First-principles data

We ran PBEsol on a (110) slab of tantalum vanadium carbide (TaVC$_2$) in No. 123 (d$_{slab}$ = 8.6 Å) and found that its work function is 3.92 eV.
When a (010) film of rhodium silicide (RhSi) (~9 Å thick, outermost Rh replaced by Ir) is calculated with PBE, the work function is 4.71 eV.
When a (110) slab of fluorite-type NiSi$_2$ (d$_{slab}$ = 11.5 Å) is calculated with PBEsol, the work function is 4.68 eV. As measured, NiSi2 (Fm-3m) has a work function of 5.03 eV.
We ran PBEsol on a (001) slab of rock salt YSe (d$_{slab}$ = 17.1 Å) and found that its work function is 2.71 eV.
When the (110) surface of rock-salt LuS in Fm-3m (11.3 Å film) is calculated with PBE+D3(BJ), the work function is 3.11 eV.
We ran PBEsol on a (10-10) slab of niobium carbide (Nb$_2$C) in No. 164 (d$_{slab}$ = 13.6 Å) and found that its work function is 3.30 eV.
We ran PBEsol on the (110) surface of NiCu3 in Pmmm (8.2 Å film) and found that its work function is 5.03 eV.
We ran PBEsol on a (110) slab of intermetallic Mn$_2$ZnAl in No. 123 (d$_{slab}$ = 3.8 Å) and found that its work function is 4.43 eV.
We ran PBEsol on a sheet of WVSe$_3$S (remark: doubtful) and found that its work function is 5.35 eV.
When the (11-20) surface of TaWC in P3m1 (6.1 Å film) is calculated with PBE, the work function is 3.97 eV.
When a sheet of FeNiI$_2$Br$_2$ is calculated with PBEsol (remark: doubtful), the work function is 4.91 eV.
When a (11-20) slab of intermetallic PdAu in No. 166 (d$_{slab}$ = 7.1 Å) is calculated with PBEsol, the work function is 5.00 eV.